Simulation summary

Task: estimate the M06-SX result for ordered Mg₀.₅Hg₀.₅Se₀.₇₅S₀.₂₅ [Pm] (remark: doubtful: it includes the strain energy of another functional's geometry).
Answer: energy of mixing from MgHgSe2 and MgHgS2 in the Pmn21 structure 14.53 meV/atom